First-principles data

[r2SCAN+rVV10, averaged at 300 K] Sn3WO6 in P63: mean hole mass = 2.86 mₑ
[r2SCAN+U with independent particles and r2SCAN+U's gap, where absorption reaches 1 per μm] Ca2VO3 in P-3m1, gap: own, wavelength: 413, thickness: 200 (remark: 0.41 eV above the gap): photon energy at which absorption reaches 1 per μm = 2.73 eV